Computed values

Crystal  System  Method  Remark  Result
gaseous RhCp(PF3)  name: (cyclopentadienyl)(trifluorophosphine)rhodium  ωB97M-V//ωB97X-D3(BJ)  -  Rh 4d weight in the excess-electron MO of the relaxed anion 64 %; C 2p weight in the excess-electron MO of the relaxed anion 24 %; P 3p weight in the excess-electron MO of the relaxed anion 7 %; root-mean-square orbital radius r_rms of the excess electron (relaxed anion) 1.7 angstrom
SiH(NMe2)3 adsorbed on bare Co(0001)  coverage 1.19 per nm², reacted: split into SiC6H18N3 (on Co) and H (on Co), 1 Si-H bond opened  rev-vdW-DF2  the same calculation in r2SCAN+rVV10 missed its lab check; other products may be lower  adsorption energy with surface reaction, referenced to the gas-phase molecule (exothermic negative) -2.17 eV
α-cristobalite SiO2(101) with 4.9 single silanols per nm²  F atom (bonded to Ga; accepting an H bond from O; one of 2 alike) of intact adsorbed GaF3, coverage 0.61 per nm²  HSE06 ΔSCF on r2SCAN+rVV10 geometries  its lab check passed, but had no case like this  F 1s BE (vs. E_vac of the adsorbate-free surface, one-point calibration to experiment) 691.17 eV
Pt_2 cluster on the bare (0001) surface of θ-TaN with Ta as the outermost layer  lowest form found, unreacted with the surface  DFT-PBEsol  the same calculation in r2SCAN+rVV10 missed its lab check; the program warned about an electronic state  Eb/n relative to isolated gas-phase atoms (positive = bound) 7.67 eV
hydrogenated amorphous silicon carbide (SiC:H) with 42% H (modelled as Si40C44H60)  reaction Si-CH3 + NH3 → Si-NH2 + CH4 of one molecule with one Si-CH3 bond, at one 1.85 Å bond picked for a low transition state, with the attacked Si bonded to 4 C, and the leaving C to 3 H and 1 Si at angles of 105°, 111° and 116° to the bond, with the molecule beside it, before it reacts  r2SCAN+rVV10  the glass is a bond-switching model  r(Si_attacked–C_leaving) 1.86 angstrom; d(Si–N) between the attacked atom and the N from the molecule 5.96 angstrom; N–H distance (N from the molecule, H the transferred atom) 1.02 angstrom; distance between the leaving-group carbon and the transferring hydrogen 3.49 angstrom
aqueous-phase Si–C scission by HF2⁻ in the Si(OH)3-CH2SiH3 cluster model of SiC or SiCO  3 further explicit waters, etchant at 1 mol/L, associative path  PBE0-D3(BJ)/SMD//B3LYP-D4  this method missed its lab check; the change with temperature is unreliable  log10 of the pseudo-first-order Eyring rate constant per bond in s⁻¹ at 80 °C and 1 mol/L etchant -9.4
InGaZnO4 quenched into the amorphous state at 270 K ps⁻¹  In atom (neighbours O at 2.00, 2.12, 2.13 and 2.18 Å; H at 1.93 Å; nearest metal Ga at 3.08 Å; 1.93 Å from the defect) at an O vacancy holding one H (charge 0; as H on metal; the missing O was bonded to 2 In and 1 Zn; nearest metals In at 1.8 Å, In at 2.0 Å, In at 2.6 Å, Ga at 3.2 Å and Ga at 3.3 Å)  HSE06 on r2SCAN geometries  a learned potential made the glass; this form is never the stable one in HSE06  spin-up minus spin-down s-electron count in the atomic PAW sphere 0.006 electrons; on-site p spin magnetisation within the PAW radius 0.008 electrons; l = 2 spin population in the atom's PAW augmentation sphere 0.002 electrons
4H-carborundum  O–C complex (O_i–C_i), 4H polytype, charge +1, spin 1/2, about Cs symmetry, nucleus: Si with 4 C at 1.86 to 1.88 Å, 2.76 Å from the atom with the most spin, mean of 2 alike  DD-PBE0 on HSE06 geometries  -  N↑ − N↓ in the atom's Voronoi cell 0.038 electrons
the gas-phase protolysis SiH2Cl2 + HCl → SiHCl3 + H2  -  ωB97M-V//ωB97X-D3(BJ)  -  Eckart tunneling correction factor for the highest transition state at 100 °C 1.8; Eckart tunneling correction factor for the highest transition state at 200 °C 1.4; Eckart tunneling correction factor for the highest transition state at 300 °C 1.3; Eckart tunneling correction factor for the highest transition state at 400 °C 1.2
gaseous P(vinyl)2  name: divinylphosphorus  binary-encounter-Bethe (BEB) theory on Hartree-Fock orbitals with an ωB97M-V threshold  not checked against measurements  electron collisional ionisation rate coefficient in a Maxwellian plasma with kT_e = 2 eV 6.6e-16 m³/s; electron collisional ionisation rate coefficient in a Maxwellian plasma with kT_e = 3 eV 4e-15 m³/s; electron collisional ionisation rate coefficient in a Maxwellian plasma with kT_e = 5 eV 2.1e-14 m³/s; electron collisional ionisation rate coefficient in a Maxwellian plasma with kT_e = 10 eV 9.9e-14 m³/s
hexagonal tantalum disilicide  -  RPBE  not checked against measurements  a-axis Drude plasma energy squared 10.3 eV²; cc component of the squared intraband plasma frequency, (ħω_p,cc)² 15.9 eV²
In_3/TiN(100) (clean surface)  lowest form found, unreacted with the surface  DFT-PBEsol  the same calculation in r2SCAN+rVV10 missed its lab check  cluster binding energy per atom vs. separated adatoms on the surface (positive = bound) 0.49 eV; detachment energy of one atom to an isolated adatom 0.67 eV; Eb/n relative to isolated gas-phase atoms (positive = bound) 2.36 eV